Simulation summary

Compound & Space group & Case & observed & Method & Shear modulus G [GPa] & Young's modulus (Y) [GPa] \\
\hline
AlMo(BO3)2 & R-3, No. 148 & - & - & r2SCAN+U & 117.2 & 296 \\
otavite (CdCO3) & R-3c, No. 167 & - & - & PBE & 32 & 85 \\
Pd2CuGa6 & P-3m1, No. 164 & - & - & r2SCAN & 26 & 71 \\
VRu3 & P63/mmc & - & - & r2SCAN & 110 & 294 \\
Na2CdSi & P63/mmc, No. 194 & - & - & r2SCAN & 26 & 62 \\
MnIr3Si2 & P21/m, No. 11 & - & - & r2SCAN & 64 & 172 \\
EuCr2B6 & Immm, No. 71 & - & - & PBE & 175 & 415 \\
L10 PtZn & - & - & - & PBE & 64 & 172 \\
ZrBeSi & P63/mmc, No. 194 & - & - & r2SCAN & 123 & 287 \\
EuNbB4 & P6/mmm, No. 191 & - & - & r2SCAN & 193.2 & 437 \\
Cs2CuCo(CN)6 & Fm-3m, No. 225 & spin-restricted & - & r2SCAN+rVV10 & 4 & 12 \\
HfCrSi & Pnma & - & - & r2SCAN & 97 & 234 \\
EuGaGe & P63/mmc, No. 194 & - & - & r2SCAN & 43 & 103 \\
Lu2Y2AgAu3 & I-4m2 & - & - & r2SCAN & 31 & 84 \\
DyPtAuIn & P4/nmm, No. 129 & - & - & PBE & 12.8 & 37 \\
SrPtSb-type BaPtAs & - & - & - & r2SCAN+rVV10 & 32 & 84 \\
HfHg2 & I4/mmm, No. 139 & - & - & r2SCAN & 31 & 85 \\
CsNaCrO4 & P3 & - & - & r2SCAN & 14.3 & 37 \\
YCu2 & P6/mmm, No. 191 & - & - & PBE & 21.7 & 60 \\
Ni2Si & P-62m, No. 189 & - & Ni2Si (Pnma): Young's modulus = 160.88 GPa & r2SCAN & 78.6 & 210 \\
Cu2MnGeTe4 & I-4, No. 82 & - & - & r2SCAN & 22 & 57 \\
D019 ZrNi3 & P63/mmc & - & - & PBE & 71 & 186 \\
Cr2N & Pnnm, No. 58 & - & Cr2N (hexagonal, P-31m): Young's modulus = 313.8 GPa & PBE & 130.1 & 325 \\
ThGa2 & I41/amd, No. 141 & - & - & r2SCAN & 71 & 172 \\